Within r2SCAN+rVV10, ordered BiBr0.5Cl3.5 (P1) is found to have a calculated VBM–CBM gap of 2.13 eV.